Simulation summary

| Crystal | Symmetry | Theory | B0 [GPa] |
|---|---|---|---|
| Y₂Se₂S | Immm, #71 | r2SCAN+rVV10 | 51 |
| Y3CuZn3 | C2/m | DFT (r2SCAN) | 70 |
| Sr₂Ni₂Ag | Immm, #71 | DFT (r2SCAN) | 55 |
| Sr₂Ca₆Pt | Fm3̄m, #225 | DFT (r2SCAN) | 18 |